{"formula": "Hf4PdCu", "sg": "P4/mmm", "xc": "r2SCAN", "magnetic moment per atom [μB per atom]": 0.00}
{"formula": "LiSrCd4 intermetallic", "sg": "P-6m2", "xc": "r2SCAN", "magnetic moment per atom [μB per atom]": 0.00}
{"formula": "calcium vanadium nitride (Ca2VN3)", "sg": "C2/c", "xc": "r2SCAN", "magnetic moment per atom [μB per atom]": 0.00}
{"formula": "samarium tantalum nitride (SmTaN2)", "sg": "Pnma", "xc": "r2SCAN", "remark": "4f moments left out", "magnetic moment per atom [μB per atom]": 0.00}
{"formula": "Sc3Zn2Al intermetallic", "sg": "Cmmm", "xc": "r2SCAN+rVV10", "magnetic moment per atom [μB per atom]": 0.00}
{"formula": "Li2HgBi intermetallic", "sg": "I4/mmm", "xc": "r2SCAN+rVV10", "magnetic moment per atom [μB per atom]": 0.00}
{"formula": "scandium aluminum boride (ScAlB3)", "sg": "R-3m", "xc": "r2SCAN", "magnetic moment per atom [μB per atom]": 0.00}
{"formula": "Nb3Te2", "sg": "I4/mmm", "xc": "rev-vdW-DF2", "magnetic moment per atom [μB per atom]": 0.00}
{"formula": "LaGaOSe2", "sg": "Pca21", "xc": "r2SCAN", "magnetic moment per atom [μB per atom]": 0.00}
{"formula": "bismuth tin telluride (Bi2SnTe4)", "sg": "R-3m", "xc": "optB86b-vdW", "magnetic moment per atom [μB per atom]": 0.00}
{"formula": "Sc2GeSe", "sg": "I4_1/amd", "xc": "r2SCAN+rVV10", "magnetic moment per atom [μB per atom]": 0.00}
{"formula": "HgPb2Bi2 intermetallic", "sg": "I4/mmm", "xc": "r2SCAN+rVV10", "magnetic moment per atom [μB per atom]": 0.00}
{"formula": "zinc indium oxide (Zn2In2O5)", "sg": "R3m", "xc": "r2SCAN", "magnetic moment per atom [μB per atom]": 0.00}
{"formula": "BaAg2SiS4", "sg": "I-42m", "xc": "r2SCAN", "magnetic moment per atom [μB per atom]": 0.00}
{"formula": "chromium vanadium molybdenum oxide (CrVMoO7)", "sg": "P-1", "xc": "r2SCAN+U", "magnetic moment per atom [μB per atom]": 0.00}
{"formula": "La2SiN3", "sg": "Cmce", "xc": "r2SCAN", "magnetic moment per atom [μB per atom]": 0.00}